Computed values

| compound | symmetry | system | theory | single-grain lattice thermal conductivity κl (a axis, 100 nm grain) [W/mK] | lattice thermal conductivity along the b axis within a single 100 nm grain [W/mK] | phonon thermal conductivity in the c direction inside one 100 nm grain [W/mK] |
|---|---|---|---|---|---|---|
| Cu2FeSn3S8 | R-3m | at 600 K | r²SCAN | 1.4 | 1.4 | 0.93 |